Relaxed structures from a DFT study of an N dangling bond (backed by two Si) near the interface of Si3N4 on GaN(1-100)

They can include metastable forms and reference structures, such as a clean host or a free molecule. Learned potentials proposed many of the starting structures, and made any amorphous part.

A periodic cell (Ga80H17N150Si50, charge -1), relaxed in r2SCAN:
297
Lattice="12.7344 0 0 0 10.3688 0 -0.7444 -0.0573 24.4299" pbc="T T T"
Ga 7.782 2.592 0.45
Ga 4.681 2.424 0.45
Ga 10.938 2.441 0.522
N 4.552 4.47 0.533
N 1.419 9.606 0.616
Ga 1.461 2.527 0.657
N 1.287 4.574 0.701
N 7.686 4.607 0.704
N 10.841 9.69 0.69
N 10.822 4.459 0.756
Ga 1.272 7.687 0.913
Ga 10.832 7.727 0.936
Ga 4.548 7.751 0.932
N 4.731 9.691 0.859
Ga 7.71 7.715 0.964
N 7.766 9.654 0.982
N 9.337 1.951 1.542
Ga 12.536 10.335 1.52
N 3.09 1.931 1.598
N 12.538 1.921 1.556
N 6.25 1.992 1.58
Ga 2.946 5.135 1.58
Ga 3.025 10.339 1.637
Ga 9.354 0.013 1.737
Ga 6.099 5.128 1.69
Ga 9.273 5.137 1.745
Ga 12.437 5.143 1.699
Ga 6.217 0.056 1.797
N 2.908 7.086 1.756
N 6.099 7.065 1.839
N 9.277 7.077 1.882
N 12.41 7.101 1.854
Ga 12.519 2.542 3.437
Ga 3.02 2.561 3.446
Ga 9.338 2.557 3.446
N 2.967 4.514 3.443
N 12.524 9.72 3.422
Ga 6.181 2.573 3.457
N 6.126 4.511 3.513
N 12.488 4.493 3.517
N 2.974 9.701 3.473
N 9.303 4.497 3.552
Ga 2.934 7.737 3.572
Ga 6.128 7.753 3.622
Ga 12.475 7.762 3.625
N 6.167 9.715 3.589
N 9.355 9.716 3.553
Ga 9.309 7.753 3.652
N 1.397 1.933 4.368
N 4.59 1.933 4.408
N 7.761 1.934 4.411
N 10.934 1.928 4.393
Ga 1.368 5.142 4.409
Ga 4.533 5.157 4.434
Ga 1.374 10.349 4.384
Ga 10.961 10.348 4.429
Ga 4.551 10.351 4.443
Ga 10.908 5.144 4.468
Ga 7.715 5.156 4.468
N 1.35 7.1 4.484
N 4.521 7.109 4.492
N 7.71 7.106 4.531
N 10.899 7.099 4.537
Ga 7.764 10.355 4.476
Ga 1.385 2.56 6.239
N 1.374 9.702 6.228
Ga 4.574 2.572 6.263
Ga 7.752 2.568 6.274
Ga 10.935 2.555 6.263
N 1.38 4.512 6.255
N 4.553 4.523 6.27
N 7.724 4.515 6.293
N 10.912 4.504 6.298
Ga 1.361 7.742 6.309
Ga 4.542 7.755 6.319
Ga 7.724 7.75 6.35
N 4.546 9.71 6.267
N 7.757 9.705 6.286
N 10.953 9.698 6.264
Ga 10.906 7.739 6.353
Ga 6.151 -0.013 7.167
N -0.197 1.918 7.186
N 2.974 1.935 7.18
N 6.157 1.942 7.206
N 9.346 1.923 7.195
Ga -0.215 5.136 7.204
Ga 9.313 5.143 7.235
Ga 2.965 5.156 7.207
Ga 6.138 5.162 7.226
N 2.952 7.109 7.215
N 6.126 7.115 7.241
N 12.509 7.091 7.222
Ga -0.195 10.332 7.198
Ga 2.95 10.348 7.178
Ga 9.357 10.337 7.186
N 9.308 7.096 7.252
Ga 2.983 2.583 9.034
N -0.21 4.484 9.033
N 2.987 4.53 9.046
Ga 2.956 7.755 9.043
N -0.181 9.678 9.027
N 2.963 9.711 9.003
N 6.156 9.725 8.972
N 9.351 9.678 8.991
Ga -0.193 2.533 9.056
Ga 6.167 2.593 9.07
Ga 9.35 2.551 9.059
N 6.148 4.535 9.058
N 9.296 4.499 9.066
Ga -0.245 7.72 9.058
Ga 9.292 7.723 9.097
Ga 6.138 7.769 9.078
Ga 4.57 0.033 9.868
Ga 7.761 -0.02 9.881
N 1.363 7.089 9.93
Ga 10.941 10.278 9.936
N 1.421 1.904 9.983
N 7.763 1.943 9.995
N 10.95 1.868 9.97
N 4.556 1.992 10.003
Ga 1.381 5.132 9.965
Ga 10.912 5.101 9.963
Ga 4.579 5.175 10.016
N 4.537 7.127 9.973
N 7.692 7.107 10.036
N 10.893 7.051 9.954
Ga 1.399 10.318 9.996
Ga 7.712 5.157 10.051
N 7.764 9.685 11.642
N 4.62 9.779 11.634
Ga 1.302 7.724 11.747
N 10.961 9.576 11.714
Ga 1.46 2.519 11.834
Ga 10.976 2.455 11.834
N 10.899 4.393 11.752
N 1.417 4.456 11.777
Ga 10.845 7.626 11.82
Ga 4.493 7.821 11.779
N 1.44 9.688 11.846
Ga 7.806 2.595 11.866
Ga 4.567 2.673 11.873
N 7.658 4.542 11.902
N 4.613 4.618 11.877
Ga 7.663 7.759 11.915
Ga 6.231 0.046 12.546
N 6.175 1.969 12.645
N -0.256 6.926 12.594
Ga 9.37 10.132 12.647
N -0.093 1.852 12.741
Ga -0.227 4.959 12.71
N 2.871 7.099 12.691
N 9.382 1.731 12.79
Ga 9.333 4.972 12.795
Ga 2.944 5.17 12.759
N 9.246 6.936 12.758
Ga -0.213 10.238 12.777
Ga 3.139 10.331 12.76
N 5.999 7.374 12.932
N 3.037 1.925 12.974
Ga 6.128 5.306 13.043
H 6.165 2.143 13.652
N 3.839 9.169 14.132
Si 2.666 7.984 14.216
N 8.923 9.196 14.211
H 12.024 9.971 14.189
N -0.343 4.029 14.341
Si -0.328 7.404 14.289
N 9.284 3.885 14.37
N 3.17 4.347 14.407
Si 5.449 8.562 14.355
N 6.345 9.992 14.379
Si 9.572 2.197 14.512
Si -0.119 2.377 14.453
Si 9.374 7.559 14.47
Si 2.909 2.663 14.644
N 1.057 8.444 14.577
N 10.93 7.595 14.884
N 6.018 5.004 14.989
N 11.155 1.774 15.13
Si 7.858 10.043 15.189
N 1.397 2.151 15.39
N 0.354 6.245 15.356
H 11.155 0.839 15.524
Si 4.476 4.428 15.518
N 8.43 6.327 15.496
N 8.564 1.238 15.628
N 2.879 7.168 15.686
N 5.574 7.578 15.749
N 4.271 2.655 15.803
Si 9.18 4.707 15.849
Si -0.371 4.842 15.83
Si 6.779 6.324 16.025
Si 1.26 7.443 16.056
H 7.329 3.524 16.43
N 10.776 4.844 16.511
N 7.656 9.062 16.562
Si 4.193 7.121 16.683
H 6.678 8.838 16.712
N 2.228 0.116 16.887
N 8.245 3.573 16.878
N 4.259 5.375 16.982
Si 1.611 1.762 17.131
H 1.57 4.891 17.107
N 0.634 4.517 17.228
Si 8.639 1.898 17.29
Si 4.42 2.243 17.466
N 0.783 8.019 17.541
H 9.898 9.772 17.566
Si 1.031 9.715 17.826
N 6.604 6.269 17.903
Si 8.528 9.471 17.946
N 12.04 9.96 17.922
N 4.78 0.601 18.028
N 2.845 2.522 18.137
Si 10.852 5.354 18.108
N 3.845 8.101 18.078
Si 3.424 9.844 18.091
N 5.614 3.293 18.238
Si 5.367 5.098 18.244
N 7.739 0.679 18.317
N 0.23 2.013 18.263
N 10.093 2.123 18.272
N 10.895 7.032 18.332
Si 12.061 8.216 18.423
Si 11.495 1.057 18.687
Si 0.359 3.717 18.712
H 2.311 6.21 18.848
Si 6.209 0.28 19.026
N 9.319 5.133 18.973
N 8.459 8.087 18.975
N 11.568 4.231 19.241
N 2.077 9.844 19.223
Si 6.858 7.515 19.272
Si 9.956 3.529 19.4
Si 9.532 6.84 19.391
Si 3.407 7.001 19.4
N 6.04 9.011 19.415
N 4.738 5.844 19.703
Si 5.789 2.776 19.903
Si 2.751 2.888 19.854
N 1.562 4.174 19.914
H 7.504 4.356 19.888
N -0.162 8.374 20.047
H 5.309 8.932 20.117
N 11.038 0.46 20.351
N 6.009 1.18 20.511
N 4.305 3.264 20.508
Si 1.464 8.921 20.497
N 6.953 3.846 20.585
N 2.808 7.832 20.807
N 9.445 2.834 20.928
H 12.064 3.345 20.936
N 2.094 1.813 20.991
N 9.947 6.871 21.021
N 6.863 7.219 21.002
Si 4.765 4.801 21.11
Si 11.861 9.502 21.148
H 10.665 6.168 21.22
H 2.724 1.101 21.332
H 7.034 6.264 21.283
Si 10.611 1.708 21.545
Si 1.738 4.981 21.461
N -0.649 2.539 21.553
N 0.683 9.768 21.799
Si 8.021 3.237 21.872
N 3.338 5.215 21.882
Si 0.945 2.321 22.147
Si 5.88 1.014 22.293
N 1.145 6.391 22.356
Si 9.773 7.824 22.389
Si 6.924 8.264 22.436
H 11.553 3.897 22.466
Si 2.609 7.452 22.497
N 10.969 9.056 22.522
N 8.502 9.03 22.645
N 1.207 3.917 22.663
N 5.568 4.846 22.689
N 5.73 9.587 22.669
N 7.113 2.105 22.905
N 8.438 4.605 22.86
N 11.441 4.84 22.867
N 2.679 9.185 23.108
N 10.134 1.32 23.191
N 4.424 1.259 23.306
Si 0.319 5.194 23.426
Si 4.062 5.293 23.432
Si 9.826 10.02 23.379
Si 1.201 10.074 23.374
Si 6.981 5.333 23.524
Si 4.176 9.925 23.531
N 1.004 1.383 23.557
Si 9.943 5.158 23.582
N 6.884 7.031 23.65
N 9.887 6.821 23.74
N 3.731 6.926 23.681
H 0.011 6.808 24.093
H 6.965 9.855 24.426

A periodic cell (Ga80H17N150Si50, net moment 1 μB), relaxed in r2SCAN:
297
Lattice="12.7344 0 0 0 10.3688 0 -0.7444 -0.0573 24.4299" pbc="T T T"
H 7.712 9.911 -0.002
Ga 4.681 2.423 0.45
Ga 10.939 2.442 0.525
Ga 7.783 2.59 0.451
N 4.551 4.468 0.53
N 1.421 9.607 0.615
Ga 1.462 2.527 0.658
N 1.288 4.573 0.697
N 7.687 4.605 0.704
N 10.841 9.691 0.692
N 10.823 4.458 0.755
Ga 1.274 7.687 0.912
Ga 4.55 7.749 0.931
Ga 10.833 7.727 0.938
N 4.732 9.689 0.856
Ga 7.711 7.713 0.968
N 7.767 9.652 0.983
N 9.337 1.949 1.542
Ga 12.538 10.335 1.519
N 3.091 1.929 1.599
N 12.54 1.92 1.556
N 6.25 1.989 1.579
Ga 2.947 5.133 1.578
Ga 3.028 10.338 1.637
Ga 9.354 0.012 1.738
Ga 6.098 5.125 1.688
Ga 9.274 5.135 1.744
Ga 12.439 5.142 1.697
Ga 6.217 0.054 1.796
N 2.91 7.084 1.755
N 6.099 7.061 1.84
N 9.279 7.074 1.883
N 12.413 7.1 1.853
Ga 12.52 2.54 3.435
Ga 3.022 2.558 3.445
Ga 9.338 2.555 3.444
N 2.968 4.512 3.443
N 12.526 9.718 3.422
Ga 6.181 2.57 3.455
N 6.126 4.508 3.513
N 12.49 4.491 3.516
N 2.976 9.698 3.474
N 9.304 4.494 3.552
Ga 2.936 7.734 3.571
Ga 6.127 7.749 3.621
Ga 12.477 7.76 3.623
N 6.166 9.711 3.589
N 9.355 9.713 3.555
Ga 9.31 7.751 3.651
N 1.399 1.931 4.369
N 4.591 1.929 4.41
N 7.761 1.931 4.412
N 10.935 1.925 4.393
Ga 1.37 5.139 4.405
Ga 4.533 5.153 4.431
Ga 1.376 10.347 4.38
Ga 4.552 10.348 4.442
Ga 10.963 10.346 4.423
Ga 10.909 5.141 4.463
Ga 7.715 5.152 4.464
N 1.352 7.097 4.484
N 4.522 7.106 4.496
N 7.71 7.102 4.531
N 10.901 7.096 4.536
Ga 7.762 10.352 4.472
Ga 1.388 2.558 6.234
N 1.377 9.7 6.228
Ga 4.575 2.569 6.261
Ga 7.751 2.564 6.269
Ga 10.936 2.552 6.257
N 1.382 4.51 6.255
N 4.553 4.519 6.272
N 7.724 4.511 6.293
N 10.913 4.501 6.298
Ga 1.364 7.74 6.304
Ga 7.721 7.746 6.344
Ga 10.907 7.737 6.346
Ga 4.542 7.751 6.32
N 4.547 9.706 6.27
N 7.754 9.701 6.286
N 10.954 9.696 6.263
Ga 6.151 -0.018 7.167
N -0.196 1.916 7.186
N 2.976 1.932 7.183
N 6.159 1.937 7.21
N 9.347 1.92 7.194
Ga -0.213 5.134 7.195
Ga 9.314 5.138 7.226
Ga 2.966 5.153 7.204
Ga 6.139 5.157 7.223
N 2.951 7.106 7.221
N 6.128 7.111 7.248
N 9.307 7.091 7.248
N 12.511 7.089 7.221
Ga -0.192 10.331 7.186
Ga 2.953 10.346 7.175
Ga 9.355 10.335 7.172
Ga -0.188 2.535 9.046
Ga 9.348 2.548 9.05
Ga 2.986 2.581 9.031
N -0.207 4.485 9.032
Ga -0.241 7.723 9.045
Ga 2.956 7.753 9.043
N -0.177 9.68 9.023
N 2.965 9.709 9.008
N 6.155 9.719 8.979
N 9.348 9.675 8.982
Ga 6.167 2.587 9.066
N 2.987 4.529 9.051
N 6.149 4.529 9.06
N 9.297 4.495 9.065
Ga 9.288 7.721 9.079
Ga 6.137 7.763 9.079
Ga 4.57 0.028 9.872
Ga 10.914 5.093 9.95
N 10.892 7.045 9.94
N 1.356 7.091 9.94
Ga 7.762 10.342 9.873
Ga 10.939 10.287 9.903
N 1.422 1.909 9.989
N 7.765 1.936 9.999
N 10.953 1.874 9.968
N 4.558 1.986 10.008
Ga 1.381 5.132 9.96
Ga 7.713 5.148 10.043
Ga 4.58 5.17 10.013
N 4.536 7.122 9.98
N 7.699 7.098 10.045
Ga 1.403 10.324 9.987
N 7.769 9.669 11.642
N 4.62 9.772 11.646
Ga 1.301 7.738 11.743
N 10.953 9.583 11.682
Ga 1.464 2.531 11.831
Ga 10.983 2.462 11.823
N 10.911 4.403 11.756
N 1.409 4.475 11.784
Ga 10.83 7.638 11.769
Ga 4.491 7.814 11.779
N 1.441 9.696 11.848
Ga 7.804 2.587 11.86
Ga 4.57 2.666 11.871
N 7.662 4.537 11.903
N 4.614 4.613 11.881
Ga 7.663 7.741 11.908
Ga 6.234 0.039 12.538
N -0.294 6.985 12.629
Ga 9.372 10.14 12.608
N 6.178 1.959 12.652
Ga -0.227 4.991 12.715
N 2.857 7.105 12.703
Ga -0.22 10.262 12.73
N 9.392 1.726 12.788
N -0.089 1.862 12.75
Ga 9.335 4.945 12.788
Ga 2.949 5.169 12.76
N 9.281 6.919 12.794
Ga 3.143 10.329 12.771
N 6.004 7.358 12.934
N 3.039 1.924 12.976
Ga 6.126 5.29 13.044
H 6.17 2.139 13.658
H 11.968 9.892 14.113
Si 2.668 7.98 14.232
N 3.852 9.159 14.157
N 8.976 9.178 14.202
Si -0.344 7.561 14.274
N 9.292 3.868 14.37
N -0.299 4.064 14.35
N 3.173 4.346 14.41
Si 5.462 8.536 14.353
N 6.407 9.939 14.358
Si 9.59 2.182 14.509
Si -0.097 2.4 14.46
Si 9.324 7.517 14.49
Si 2.917 2.661 14.643
N 1.07 8.49 14.607
N 6.028 4.991 14.993
N 10.898 7.843 14.997
N 11.179 1.781 15.122
Si 7.894 10.034 15.201
N 1.405 2.156 15.391
N 0.135 6.372 15.401
Si 4.482 4.416 15.519
N 8.432 6.309 15.498
H 11.195 0.873 15.572
N 8.597 1.216 15.631
N 2.822 7.104 15.681
N 4.28 2.645 15.797
Si -0.4 4.863 15.838
N 5.553 7.56 15.751
Si 9.162 4.665 15.858
Si 6.763 6.309 16.041
Si 1.219 7.46 16.075
H 7.305 3.5 16.453
N 10.75 4.843 16.511
N 7.692 9.028 16.55
Si 4.158 7.1 16.676
H 6.71 8.814 16.695
N 2.222 0.114 16.889
N 8.229 3.547 16.88
N 4.256 5.362 16.98
Si 1.614 1.761 17.134
H 1.58 4.894 17.079
N 0.63 4.558 17.21
Si 8.643 1.878 17.304
Si 4.422 2.238 17.465
N 0.783 8.028 17.565
H 9.904 9.761 17.588
Si 1.031 9.725 17.846
N 6.608 6.255 17.895
N 12.04 9.969 17.928
N 4.779 0.596 18.021
Si 8.532 9.455 17.957
N 2.846 2.527 18.13
Si 10.835 5.362 18.112
N 3.826 8.095 18.06
Si 3.422 9.842 18.09
N 0.229 2.03 18.25
N 5.618 3.288 18.232
Si 5.366 5.09 18.245
N 7.731 0.656 18.303
N 10.092 2.124 18.275
N 10.884 7.042 18.325
Si 12.055 8.224 18.441
Si 11.499 1.064 18.698
Si 0.362 3.736 18.7
H 2.319 6.2 18.849
Si 6.2 0.27 19.029
N 9.311 5.135 18.974
N 8.444 8.078 18.98
N 11.566 4.24 19.224
N 2.083 9.853 19.231
Si 6.843 7.505 19.283
Si 9.957 3.532 19.407
Si 9.525 6.842 19.402
Si 3.406 7.001 19.401
N 6.02 9 19.411
N 4.75 5.854 19.699
Si 5.79 2.774 19.903
Si 2.75 2.895 19.851
N 1.562 4.182 19.902
H 7.505 4.354 19.887
N -0.162 8.377 20.056
H 5.306 8.928 20.131
N 11.038 0.463 20.354
N 6.009 1.176 20.506
N 4.307 3.271 20.497
Si 1.468 8.928 20.505
N 6.954 3.843 20.583
N 2.811 7.835 20.804
N 9.447 2.839 20.929
H 12.069 3.357 20.944
N 2.099 1.819 20.989
N 9.955 6.877 21.024
N 6.865 7.215 21.009
Si 4.771 4.804 21.109
H 10.676 6.178 21.223
Si 11.862 9.507 21.156
H 2.745 1.127 21.344
H 7.041 6.263 21.293
Si 10.614 1.713 21.55
N -0.643 2.539 21.543
Si 1.738 4.988 21.456
N 0.684 9.778 21.8
Si 8.021 3.239 21.875
N 3.34 5.218 21.873
Si 0.948 2.325 22.146
Si 5.881 1.012 22.296
N 1.146 6.396 22.351
Si 9.774 7.826 22.394
Si 6.926 8.264 22.444
H 11.552 3.899 22.47
Si 2.611 7.454 22.497
N 10.97 9.059 22.527
N 8.503 9.032 22.647
N 1.207 3.922 22.655
N 5.569 4.846 22.687
N 5.731 9.586 22.667
N 7.115 2.104 22.903
N 8.438 4.607 22.858
N 11.441 4.844 22.863
N 2.68 9.185 23.104
N 10.136 1.323 23.192
N 4.424 1.258 23.303
Si 0.32 5.198 23.424
Si 4.061 5.291 23.43
Si 9.827 10.023 23.383
Si 1.204 10.078 23.377
Si 6.981 5.332 23.527
Si 4.176 9.924 23.53
N 1.009 1.389 23.556
Si 9.943 5.159 23.583
N 9.887 6.822 23.741
N 3.731 6.924 23.68
N 6.885 7.03 23.653
H 0.013 6.806 24.092

A periodic cell (Ga80H17N150Si50, charge +1), relaxed in r2SCAN:
297
Lattice="12.7344 0 0 0 10.3688 0 -0.7444 -0.0573 24.4299" pbc="T T T"
H 7.715 9.912 0.004
Ga 4.678 2.427 0.453
Ga 10.938 2.447 0.533
Ga 7.78 2.591 0.457
N 4.547 4.471 0.528
N 1.422 9.613 0.614
Ga 1.462 2.532 0.661
N 1.288 4.576 0.692
N 7.683 4.604 0.706
N 10.84 9.695 0.697
N 10.822 4.461 0.756
Ga 1.276 7.693 0.915
Ga 10.832 7.731 0.945
Ga 4.549 7.75 0.933
N 4.729 9.69 0.857
Ga 7.711 7.715 0.977
N 7.767 9.653 0.989
N 9.336 1.95 1.548
Ga 12.538 10.338 1.52
N 3.09 1.93 1.602
N 12.541 1.922 1.56
N 6.248 1.989 1.582
Ga 2.946 5.135 1.578
Ga 3.028 10.339 1.64
Ga 9.353 0.013 1.744
Ga 6.095 5.125 1.69
Ga 9.272 5.135 1.746
Ga 12.441 5.143 1.695
Ga 6.215 0.053 1.796
N 2.91 7.086 1.759
N 6.096 7.061 1.843
N 9.279 7.074 1.888
N 12.415 7.102 1.853
Ga 12.526 2.54 3.437
Ga 3.028 2.557 3.447
Ga 9.342 2.554 3.447
N 2.975 4.511 3.445
N 12.533 9.717 3.426
Ga 6.185 2.567 3.457
N 6.131 4.505 3.516
N 12.496 4.49 3.517
N 2.985 9.696 3.478
N 9.309 4.492 3.555
Ga 2.944 7.732 3.572
Ga 6.131 7.747 3.622
Ga 12.484 7.758 3.623
N 6.171 9.708 3.59
N 9.36 9.711 3.561
Ga 9.314 7.748 3.655
N 1.405 1.929 4.373
N 4.597 1.926 4.417
N 7.765 1.927 4.418
N 10.941 1.923 4.397
Ga 1.377 5.137 4.403
Ga 4.541 5.149 4.433
Ga 1.385 10.345 4.379
Ga 4.561 10.344 4.445
Ga 10.969 10.344 4.422
Ga 7.72 5.148 4.465
Ga 10.915 5.138 4.461
N 1.359 7.094 4.485
N 4.53 7.102 4.502
N 7.713 7.098 4.535
N 10.907 7.093 4.537
Ga 7.765 10.349 4.473
Ga 1.401 2.555 6.233
N 1.394 9.697 6.232
Ga 10.945 2.549 6.257
Ga 4.589 2.562 6.264
Ga 7.759 2.558 6.271
N 1.395 4.506 6.258
N 4.569 4.513 6.279
N 7.735 4.504 6.298
N 10.924 4.497 6.301
Ga 1.38 7.737 6.299
Ga 4.561 7.744 6.321
Ga 7.729 7.74 6.343
Ga 10.916 7.734 6.342
N 4.567 9.7 6.279
N 7.76 9.694 6.29
N 10.963 9.692 6.267
N -0.184 1.913 7.19
N 2.988 1.927 7.191
N 6.171 1.928 7.224
N 9.357 1.915 7.202
Ga -0.201 5.131 7.188
Ga 2.981 5.145 7.201
Ga 6.153 5.149 7.228
Ga 9.324 5.131 7.224
N -0.211 7.086 7.215
N 2.968 7.098 7.218
N 9.316 7.083 7.247
Ga -0.178 10.329 7.175
Ga 2.974 10.342 7.17
Ga 6.167 10.343 7.183
Ga 9.36 10.331 7.163
N 6.143 7.104 7.265
Ga -0.172 2.537 9.04
Ga 3.01 2.575 9.032
N -0.191 4.484 9.033
Ga -0.221 7.723 9.027
Ga 2.989 7.744 9.028
N -0.16 9.681 9.023
N 2.998 9.701 9.009
N 6.183 9.708 9.006
N 9.354 9.666 8.976
Ga 9.355 2.542 9.05
Ga 6.187 2.573 9.075
N 3.009 4.521 9.056
N 6.171 4.518 9.071
N 9.311 4.487 9.073
Ga 9.295 7.712 9.067
Ga 6.164 7.752 9.095
Ga 4.595 0.016 9.891
Ga 1.4 5.122 9.949
Ga 10.93 5.081 9.943
N 10.907 7.036 9.918
N 1.382 7.082 9.916
Ga 1.437 10.33 9.95
Ga 7.79 10.325 9.904
Ga 10.938 10.301 9.863
N 1.436 1.911 9.998
N 7.784 1.921 10.021
N 10.97 1.881 9.975
N 4.576 1.973 10.022
Ga 4.603 5.157 10.015
N 4.556 7.111 9.99
Ga 7.732 5.135 10.054
N 7.73 7.087 10.077
N 10.954 9.603 11.645
Ga 10.834 7.638 11.713
Ga 1.361 7.739 11.69
N 7.819 9.639 11.686
N 4.649 9.756 11.673
Ga 1.488 2.537 11.834
Ga 10.984 2.47 11.826
N 10.942 4.412 11.771
N 1.415 4.484 11.792
Ga 4.527 7.796 11.784
N 1.484 9.696 11.827
Ga 7.822 2.572 11.879
Ga 4.597 2.65 11.879
N 7.69 4.528 11.923
N 4.639 4.598 11.885
Ga 7.7 7.712 11.948
Ga -0.192 10.301 12.546
Ga 6.272 0.016 12.56
N -0.26 7.068 12.591
N 6.199 1.936 12.675
Ga -0.209 5.053 12.713
N 2.869 7.098 12.712
Ga 9.402 10.104 12.672
N 9.418 1.7 12.808
N -0.075 1.852 12.786
Ga 9.36 4.928 12.811
Ga 2.977 5.157 12.752
Ga 3.179 10.318 12.798
N 9.371 6.905 12.857
N 6.028 7.327 12.945
N 3.051 1.912 12.983
Ga 6.148 5.269 13.064
H 6.191 2.12 13.681
H 11.854 9.467 13.818
Si -0.358 7.973 14.057
Si 2.678 7.948 14.25
N 3.865 9.127 14.196
N 9.191 9.125 14.338
N 9.299 3.838 14.388
N -0.239 4.142 14.365
N 3.205 4.339 14.4
Si 5.483 8.503 14.366
N 6.49 9.86 14.353
Si 9.603 2.15 14.527
Si -0.065 2.448 14.488
Si 2.94 2.659 14.645
Si 9.459 7.443 14.584
N 1.109 8.569 14.617
N 6.058 4.976 15.016
N 11.219 1.769 15.101
N 11.16 7.565 15.184
Si 7.972 9.953 15.216
N 1.42 2.191 15.399
N -0.351 6.614 15.435
Si 4.507 4.396 15.521
N 8.448 6.293 15.529
N 8.624 1.175 15.644
H 11.254 0.964 15.717
N 2.648 6.997 15.677
N 5.47 7.512 15.743
N 4.295 2.628 15.793
Si 12.225 4.929 15.828
Si 9.107 4.623 15.877
Si 1.064 7.523 16.048
Si 6.753 6.326 16.067
H 7.247 3.475 16.499
N 10.687 4.815 16.538
N 7.656 8.969 16.566
Si 4.048 7.053 16.651
H 6.653 8.914 16.72
N 2.185 0.123 16.885
N 8.187 3.51 16.893
H 1.559 4.916 16.99
N 4.223 5.336 16.974
Si 1.607 1.774 17.138
N 0.581 4.689 17.165
Si 8.62 1.849 17.317
Si 4.412 2.236 17.468
N 0.715 8.058 17.558
H 9.867 9.721 17.596
N 6.592 6.25 17.895
Si 0.996 9.748 17.86
N 12.006 10.007 17.931
N 4.751 0.591 18.018
N 3.762 8.084 18.016
Si 8.494 9.426 17.977
N 2.833 2.546 18.117
Si 10.782 5.382 18.128
Si 3.394 9.837 18.076
N 0.208 2.086 18.213
N 5.603 3.288 18.232
Si 5.344 5.091 18.241
N 7.697 0.626 18.298
N 10.067 2.131 18.282
N 10.832 7.064 18.326
Si 12 8.255 18.458
Si 11.482 1.1 18.711
Si 0.344 3.799 18.663
H 2.298 6.2 18.843
Si 6.162 0.26 19.041
N 9.272 5.141 18.992
N 8.396 8.073 19.015
N 11.544 4.265 19.211
N 2.059 9.859 19.226
Si 6.789 7.493 19.303
Si 9.935 3.541 19.416
Si 9.484 6.849 19.43
Si 3.381 7.009 19.392
N 5.956 8.988 19.414
N 4.742 5.877 19.689
Si 2.729 2.919 19.841
Si 5.771 2.779 19.907
N 1.544 4.212 19.877
H 7.489 4.354 19.887
N -0.188 8.397 20.057
H 5.274 8.928 20.168
N 11.03 0.484 20.36
N 5.984 1.179 20.507
N 4.287 3.293 20.486
Si 1.451 8.937 20.509
N 6.938 3.846 20.584
N 2.798 7.848 20.794
N 9.435 2.849 20.935
H 12.063 3.369 20.939
N 2.08 1.837 20.973
N 9.945 6.884 21.038
N 6.835 7.218 21.028
Si 4.761 4.821 21.107
H 10.668 6.185 21.236
Si 11.848 9.526 21.166
H 2.738 1.159 21.333
H 7.012 6.266 21.315
Si 1.724 5.011 21.444
N -0.654 2.555 21.544
Si 10.604 1.729 21.562
N 0.674 9.789 21.801
Si 8.007 3.248 21.881
N 3.329 5.242 21.864
Si 0.939 2.34 22.144
Si 5.871 1.017 22.303
N 1.133 6.415 22.341
Si 9.764 7.835 22.407
H 11.547 3.913 22.47
Si 2.606 7.461 22.493
Si 6.914 8.27 22.459
N 10.958 9.072 22.531
N 1.2 3.94 22.64
N 5.558 4.854 22.685
N 8.492 9.039 22.657
N 5.722 9.593 22.671
N 7.105 2.109 22.905
N 8.429 4.616 22.86
N 11.434 4.858 22.86
N 2.674 9.194 23.096
N 10.129 1.334 23.2
N 4.413 1.265 23.304
Si 0.314 5.212 23.421
Si 4.049 5.298 23.428
Si 9.817 10.033 23.392
Si 1.202 10.089 23.377
Si 6.971 5.336 23.532
Si 4.168 9.93 23.532
N 1.008 1.401 23.552
Si 9.937 5.165 23.586
N 9.881 6.828 23.75
N 3.72 6.93 23.68
N 6.876 7.033 23.663
H 0.014 6.807 24.097
